Computed values

| Crystal | Space group | System | Theory | Remark | Result |
|---|---|---|---|---|---|
| a rearranged form of hydroxylated hexagonal La2O3(0001), with OH, after adsorbing 3.3 HCl per nm² | - | 1.20 nm² cell | r2SCAN+rVV10 | a rebuilt layer, which a real surface needn't reach; from a provisional projection | initial-state average ICOHP of the back bonds to O left unbroken, for surface La that gains 2 added Cl neighbors -3.38 eV; average La-O back-bond ICOHP after surface modification (unbroken bonds, surface La with 2 added Cl) -3.09 eV |
| vertical heterostructure of WSe2, MoSe2 and WSe2 monolayers stacked AbA CaC AcA from the bottom up | - | sites lettered from the bottom, anions in capitals, strained to a common lattice | HSE06 on r2SCAN+rVV10 geometries | not checked against measurements | Γ-point valence band edge referenced to the upper vacuum level -5.384 eV; layer-resolved VBM weight (layer 1, numbered bottom to top) 31 %; layer-resolved VBM weight (layer 2, numbered bottom to top) 49 %; layer-resolved VBM weight (layer 3, numbered bottom to top) 20 %; vacuum-aligned CBM at K (top-side vacuum reference) -3.786 eV; wavefunction weight on layer 1 from the bottom at the conduction band edge Ec 0.00 % |
| rock salt SnP | Fm-3m | r2SCAN structure | r2SCAN with spin–orbit coupling + Boltzmann transport with a constant mean free path | not checked against measurements | orbital MR (B ⊥ I, Bλ = 100 T nm, three-axis average) 0.18 %; orbital MR (B ⊥ I, Bλ = 1000 T nm, three-axis average) 7.9 %; longitudinal orbital magnetoresistance Δρ/ρ at Bℓ = 100 T nm, averaged over three axes 0.048 %; longitudinal orbital magnetoresistance Δρ/ρ at Bℓ = 1000 T nm, averaged over three axes 3.0 % |
| wurtzite AlN with Zn on 8.33% of the cation sites and Si on 8.33% of the cation sites | - | (0001) film at +1% biaxial strain, one quasi-random Al40Zn4Si4N48 cell | DFT-PBEsol | the same calculation in r2SCAN+rVV10 missed its lab check | k_t² 8.6 % |
| CH3CH(CH3)NC(CH3)(O)NC(CH3)CH3* dissociation into CH3CH(CH3)NC(CH3)O* and CH3C(CH3)N* on Co(0001) | - | - | harmonic transition-state theory on rev-vdW-DF2 | this method missed its lab check on barriers | log10(kf/s⁻¹) at 200 °C 11.0; log10(kf/s⁻¹) at 300 °C 11.1; log10(kf/s⁻¹) at 400 °C 11.2; log10 of the reverse rate coefficient in s⁻¹ per surface site at 300 °C, for unit coverages of the reacting species -6.6 |
| zircon-type HfSiO4 | - | phosphorus incorporated on the silicon sublattice (P_Si), net spin 0 μB at charge +1 and 1 μB at charge 0 | DFT-HSE06 | one charge is never the lowest (negative U); from an extrapolated curve; such values missed their lab check | Franck–Condon shift dFC in charge state 0, from the geometry of charge state +1 2.99 eV; Huang–Rhys factor S for relaxation in charge state 0 from the geometry of charge state +1 63 |
| an isolated pair of neutral Sb and Re atoms | - | lowest electronic state found, head-on collision, by centre-of-mass energy | scalar-relativistic LDA | not checked against measurements | minimum approach distance at an energy of 300 eV 0.994 Å; minimum approach distance at an energy of 1000 eV 0.746 Å; minimum approach distance at an energy of 3000 eV 0.551 Å |
| elementary step SiF2I* → SiF2* + I* on the Si-terminated (011) surface of IrSi (axes b < a < c) | - | - | harmonic transition-state theory on r2SCAN+rVV10//rev-vdW-DF2 | the same calculation in rev-vdW-DF2 missed its lab check on barriers | log10(kf/s⁻¹) at 200 °C 12.0; log10(kf/s⁻¹) at 300 °C 12.0; log10(kf/s⁻¹) at 400 °C 12.1; log10 of the reverse rate coefficient in s⁻¹ per surface site at 300 °C, for unit coverages of the reacting species 6.5 |
| gaseous Si(nPr)F2 | - | name: difluoro(propyl)silicon | ωB97M-V//ωB97X-D3(BJ) | not checked against measurements | vertical ionisation energy (VIE) 8.39 eV; adiabatic IP 7.01 eV; vertical first electron affinity 0.99 eV; vertical electron detachment energy of the anion 2.26 eV |
| a Si vacancy near the interface of SiO2 on the polar faces of 4H-SiC | - | 3.2 Å into the 4H-SiC from interface 1, the Si face, (0001), of 4H-SiC against SiO2 | DFT-HSE06 | one site in one model; one charge is only metastable; this method missed its lab check | -3/-4 CTL referenced to the 4H-SiC VBM 3.25 eV |
| MoP | P-6m2 | H at a vacancy trap on the P sublattice | DFT-r2SCAN | not checked against measurements | base-10 logarithm of the number of vacancies per host atom needed to bind half of the hydrogen atoms at 100 °C -12.4; base-10 logarithm of the number of vacancies per host atom needed to bind half of the hydrogen atoms at 400 °C -7.3; base-10 logarithm of the number of vacancies per host atom needed to bind half of the hydrogen atoms at 800 °C -5.0 |
| the gas-phase dissociative electron attachment e⁻ + (SiMe2O)3 → C5H15O3Si3 (SMILES C[Si]1O[Si](C)(C)O[Si](C)(C)O1) + CH3⁻ | - | parent molecule: hexamethylcyclotrisiloxane | r2SCAN-D4//ωB97X-D3(BJ) | not checked against measurements | thermodynamic threshold (T = 0 K) 3.90 eV |
| 4H-SiC | P6_3mc | magnesium incorporated on the carbon sublattice (Mg_C), 4H polytype, quasi-cubic (k) C site, charge +4, Mg relaxed off the site, like an interstitial beside a vacancy, no free-carrier scattering, 1e20 defects/cm³, averaged over directions | HSE06 (partly with r2SCAN force constants) + T-matrix and Boltzmann transport | the same calculation in r2SCAN missed its lab check on dopants that give free carriers; the defect's scattering is probably a little low; from a small supercell, whose images affect the defect strongly; rough, as an atom is too loosely held to be harmonic | 200 K lattice thermal conductivity 188 W m⁻¹ K⁻¹; 400 K lattice thermal conductivity 110 W m⁻¹ K⁻¹; 600 K lattice thermal conductivity 81.9 W m⁻¹ K⁻¹ |
| dissociation of adsorbed MoOBr3 into MoBr3* and O* on Si-terminated t-MoSi2(112) (tetragonal) | - | - | RPBE//rev-vdW-DF2 | this method puts whole depositions too far uphill | energy of reaction with all species adsorbed separately -0.91 eV |
| β-Si3N4 | - | complex formed by carbon incorporated on the silicon sublattice and carbon incorporated on the silicon sublattice (C_Si–C_Si), charge +1, Cs symmetry, local vibrational mode: the 2nd highest of 5 | HSE06 at r2SCAN's lattice | - | harmonic wavenumber ν̃ 1230 cm-1 |
| amorphous InGaZnO4 of low density (5.53 g/cm³) | - | Zn atom (bonded to 4 O; 3.85 Å from the defect) at interstitial H (charge -1; as H on metal; nearest metals Zn at 1.6 Å, In at 2.0 Å, Zn at 3.2 Å, Zn at 3.3 Å and In at 3.7 Å) | HSE06 on r2SCAN geometries | such values missed their lab check; a learned potential made the glass; usually not the lowest form at this charge | ⁶⁷Zn quadrupolar coupling constant C_Q -34.2 MHz |
| SiH3Cl adsorbed on the Mo (321) facet | - | - | detailed balance with unit sticking on r2SCAN+rVV10//rev-vdW-DF2 | the same calculation in rev-vdW-DF2 missed its lab check on binding energies; some starts fell apart, so it may be short-lived | log10 k_des(200 °C) in s⁻¹ -11.0; log10 k_des(300 °C) in s⁻¹ -6.3; log10 k_des(400 °C) in s⁻¹ -3.0 |
| perovskite SrHfO3 with 2 substitutional Nb_Hf and 1 V_Sr in 8 formula units | - | lowest arrangement found, stress-free, space group P1, pseudocubic axes a ≤ b ≤ c | DFT (LDA) | not checked against measurements | lattice constant a 4.000 Å; unit-cell dimension b 4.008 Å; c 4.022 Å; unit-cell volume per formula unit (V/Z) 64.48 Å^3; average bond angle at the anions bridging octahedra 158.9 degrees; maximum deviation of the cell angles from 90° 0.2 degrees |
| Zn_Ni substitutional defect at the (110) twin boundary of MnP-type NiSi | - | 1.47 solute atoms per nm² | LAK + Landauer transport | the same calculation in r2SCAN missed its lab check on pure metals' clean boundaries; may not be converged | solute-induced increase in specific grain boundary resistance -0.030 fΩ m²; specific resistance 1.16 fΩ m²; mean electron reflectance 40.9 %; Landauer–Büttiker conductance per unit area 0.3538 ×10¹⁵ S/m² |
| HNMe2 adsorbed on amorphous SiO2 with 4.1 Si-CH3 per nm² | - | coverage 0.69 per nm², intact | r2SCAN+rVV10 | one small patch, and a learned potential made the glass | total Bader charge summed over the adsorbate atoms, net of nuclear charge 0.02 e; adsorption-induced vacuum level shift 0.07 eV |
| aqueous half-reaction [MoO3F2(H2O)]²⁻ + e⁻ ⇌ [MoO2F2(OH)2]³⁻ | - | - | LC-ωPBE-D3(BJ)/SMD//B3LYP-D4 with no outer waters and a literature proton hydration energy | the same calculation in ωB97M-V/SMD missed its lab check; the method's mean absolute error on like measurements is 0.44 V | standard electrode potential vs SHE -1.37 V |
| the gas-phase oxidative addition Rh(C2H4)2(acac) + SiH4 → RhH(C2H4)2(SiH3)(acac) | - | acac: acetylacetonate | ωB97M-V//ωB97X-D3(BJ) | this method missed its lab check on transition metals' reaction enthalpies | ΔH of reaction at 298 K -5.1 kJ mol⁻¹; reaction Gibbs energy ΔrG at 100 °C and 1 bar 47.0 kJ mol⁻¹; reaction Gibbs energy ΔrG at 200 °C and 1 bar 61.0 kJ mol⁻¹; reaction Gibbs energy ΔrG at 300 °C and 1 bar 74.9 kJ mol⁻¹; reaction Gibbs energy ΔrG at 400 °C and 1 bar 88.7 kJ mol⁻¹ |
| amorphous oxide of In and Ga in the atomic ratio 3:1 | - | In atom (bonded to 6 O; 2.88 Å from the defect) at interstitial H (charge -1; as a hydroxyl; nearest metals In at 2.7 Å, In at 2.7 Å, In at 2.7 Å, In at 2.8 Å and In at 2.9 Å) | LAK on r2SCAN geometries | such values missed their lab check, which had only other elements; a learned potential made the glass; it may ionize in a larger cell; metals trap two of the electrons, and in HSE06 such forms are almost never as stable as charge +1 | ¹¹⁵In quadrupole coupling C_Q (eQV_zz/h) 153 MHz |
| CO2 adsorbed on Ir(111), with a quarter layer of O in fcc hollows (2×2) | - | coverage 0.98 per nm², intact | r2SCAN+rVV10 | - | total Bader charge summed over the adsorbate atoms, net of nuclear charge 0.00 e; adsorbate-induced work function change -0.24 eV |